DFT results

Q: What does r2SCAN+SOC + a Boltzmann size-effect model give for α-tungsten monoboride (No. 141) (Fuchs–Sondheimer p = 0, no grain-boundary scattering, averaged over orientations) (remark: not checked against measurements; its bulk resistivity comes from a calculation that missed its lab check)?
A: The 295 K resistivity of a square nanowire, 5 nm × 5 nm cross-section is 39.1 μΩ·cm, the 295 K resistivity of a square nanowire, 10 nm × 10 nm cross-section is 27.6 μΩ·cm, the 295 K resistivity of a square nanowire, 20 nm × 20 nm cross-section is 21.8 μΩ·cm and the 295 K resistivity of a square nanowire, 50 nm × 50 nm cross-section is 18.5 μΩ·cm.

Task: estimate the r2SCAN + a Boltzmann size-effect model result for tetragonal LaCu2Si2 (No. 139) (J ⟂ [100] within the (001) surface plane, single crystal, Fuchs-Sondheimer-type diffuse surfaces with p = 0) (remark: not checked against measurements; its bulk resistivity comes from a calculation that missed its lab check).
Answer: 295 K resistivity of a square nanowire, 5 nm × 5 nm cross-section 48.6 μΩ·cm, 295 K resistivity of a square nanowire, 10 nm × 10 nm cross-section 30.5 μΩ·cm and 295 K resistivity of a square nanowire, 20 nm × 20 nm cross-section 21.3 μΩ·cm

Task: estimate the PBEsol + a Boltzmann size-effect model result for orthorhombic TaIr (No. 51) (Fuchs–Sondheimer p = 0, no grain-boundary scattering, averaged over orientations) (remark: not checked against measurements; its bulk resistivity comes from a calculation that missed its lab check; the lattice has imaginary phonons at 295 K in one or more functionals).
Answer: 295 K resistivity of a square nanowire, 5 nm × 5 nm cross-section 51.5 μΩ·cm, 295 K resistivity of a square nanowire, 10 nm × 10 nm cross-section 41.4 μΩ·cm, 295 K resistivity of a square nanowire, 20 nm × 20 nm cross-section 36.6 μΩ·cm and 295 K resistivity of a square nanowire, 50 nm × 50 nm cross-section 33.8 μΩ·cm

Q: What does r2SCAN + a Boltzmann size-effect model give for orthorhombic Nb5B6 (No. 65) ((011) top surface, in-plane current perpendicular to [100], single crystal, fully diffuse surfaces, setting with a < b) (remark: not checked against measurements; its bulk resistivity comes from a calculation that missed its lab check)?
A: The 295 K resistivity of a square nanowire, 5 nm × 5 nm cross-section is 33.5 μΩ·cm, the 295 K resistivity of a square nanowire, 10 nm × 10 nm cross-section is 22.8 μΩ·cm and the 295 K resistivity of a square nanowire, 20 nm × 20 nm cross-section is 17.3 μΩ·cm.